DFT results

ScTc2 (space group P63/mmc) by isotropic Eliashberg theory in r2SCAN -> isotropic Eliashberg Tc 12.4 K